According to DFT (PBE), GeO$_3$Zr [Amm2, No. 38] has a formation energy of -2.35 eV/atom.

At the PBE+D3 level, Ge$_2$SSe$_3$ [C2, No. 5] (remark: doubtful: it includes the strain energy of another functional's geometry) shows a formation energy of -0.28 eV/atom.

At the DFT (PBEsol) level, HfO$_8$Si$_3$ [R3m, No. 160] shows a formation energy of -2.82 eV/atom.

According to PBE+U, Cr$_2$Li$_4$O$_5$ [Fddd, No. 70] has a formation energy of -2.20 eV/atom.